{"formula": "BeO", "sg": "P42/mnm", "xc": "PBE0@PBE", "calculated band-gap energy [eV]": 9.78, "experimental value": "BeO (P63mc): band gap = 10.6 eV"}